DFT results

According to r2SCAN, monoclinic TaGeSi (space group Cm) has a mean nearest-neighbour (NN) distance of tantalum for a coordination number of 10 of 2.735 Å.